mBEEF gives MnPt3O6 (Cmmm, no. 65) (remark: not the ground state; doubtful: it includes the strain energy of another functional's geometry) an E_f of -0.94 eV per atom.
PBEsol+DMFT predicts that BaMnO2 (Cmcm) (on the lattice of BaCuO2) has a highest long-lived on-site d-electron moment in the paramagnetic (PM) phase of 4.701 μ_B and a largest unscreened (instantaneous) d-shell local moment of 4.732 μ_B.
r²SCAN gives ordered HgSe0.5Te0.5 (P3m1, no. 156) ([1-100] axis strained uniaxially by +0.75%) (remark: without LO-TO splitting) a highest phonon wavenumber at q = 0 (without LO–TO splitting) of 168 cm^-1.
GGA-PBEsol gives Pb2CdSnS4 (R-3m, no. 166) a lowest Γ-point phonon frequency excluding acoustic modes (imaginary reported as negative) of 41.91 cm^-1.